Calculated properties

| Compound | System | Theory | Remark | log10 of net reaction events per site per second at 150 °C, disregarding competing reactions | log10 of net reaction events per site per second at 250 °C, disregarding competing reactions | log10 of net reaction events per site per second at 350 °C, disregarding competing reactions |
|---|---|---|---|---|---|---|
| amorphous SiO2 with 4.1×10¹⁴ OH/cm² | reaction Ru(chd)(CO)3 → Ru(chd)(CO)2* + CO (Ru(chd)(CO)3 = tricarbonyl(1,3-cyclohexadiene)ruthenium) at a full inhibitor layer of trimethoxy(propyl)silane (bound by Si(nPr)(OMe)3 + H* → SiC5H13O2* + CH4O; 2.8 per nm²), 10 Pa gas pressure, 1.45 nm² cell | transition-state theory on ωB97M-V//r2SCAN+rVV10 | not checked against measurements; from a constrained structure, not a true saddle; one patch of a glass that a learned potential made; the final products' energy is unknown; the slab has a lower form; with estimated vibrations | -38.2 | -30.9 | -26.0 |